Formula  Symmetry  Case  Method  Remark  Result
monoclinic HfO2  -  N_O-Sr_Hf complex, defect charge +3, O site with CN = 3, host d(O–Hf) = 2.04–2.14 Å  r²SCAN  such values missed their lab check  initial-state chemical shift of the oxygen 1s binding energy for one atom 5.5 Å from the centre of the defect, referenced to the perfect lattice 1.07 eV
cubic Y2O3  -  Al_Y-Zr_Y complex, defect charge -1, Y site with CN = 6, host d(Y–O) = 2.25–2.33 Å  r²SCAN  such values missed their lab check  initial-state chemical shift of the oxygen 1s binding energy for one atom 1.1 Å from the centre of the defect, referenced to the perfect lattice 0.20 eV; initial-state chemical shift of the oxygen 1s binding energy for one atom 2.0 Å from the centre of the defect, referenced to the perfect lattice -0.19 eV; initial-state chemical shift of the oxygen 1s binding energy for one atom 2.4 Å from the centre of the defect, referenced to the perfect lattice -0.08 eV; initial-state chemical shift of the oxygen 1s binding energy for one atom 2.8 Å from the centre of the defect, referenced to the perfect lattice -0.05 eV; initial-state chemical shift of the oxygen 1s binding energy for one atom 3.1 Å from the centre of the defect, referenced to the perfect lattice -0.98 eV; initial-state chemical shift of the oxygen 1s binding energy for one atom 3.2 Å from the centre of the defect, referenced to the perfect lattice 0.17 eV
HfZrO4  Pc  Si on Hf's site next to Ta on Hf's site, polar orthorhombic phase, Hf and Zr in alternate (001) planes, charge -1  r²SCAN  such values missed their lab check  initial-state chemical shift of the oxygen 1s binding energy for one atom 4.8 Å from the centre of the defect, referenced to the perfect lattice -0.14 eV; initial-state chemical shift of the oxygen 1s binding energy for one atom 5.9 Å from the centre of the defect, referenced to the perfect lattice -0.32 eV
hafnon (HfSiO4)  -  Al_Si-F_O complex, in the q = 0 charge state  r²SCAN  such values missed their lab check  initial-state chemical shift of the oxygen 1s binding energy for one atom 1.9 Å from the centre of the defect, referenced to the perfect lattice -0.46 eV; initial-state O 1s BE shift vs. the perfect crystal (avg. of 2 atoms, 2.2 Å from defect center) -0.69 eV; initial-state O 1s BE shift vs. the perfect crystal (avg. of 2 atoms, 3.0 Å from defect center) 0.07 eV; initial-state O 1s BE shift vs. the perfect crystal (avg. of 2 atoms, 3.1 Å from defect center) 0.10 eV; initial-state chemical shift of the oxygen 1s binding energy for one atom 3.2 Å from the centre of the defect, referenced to the perfect lattice 0.04 eV; initial-state O 1s BE shift vs. the perfect crystal (avg. of 2 atoms, 3.7 Å from defect center) 0.07 eV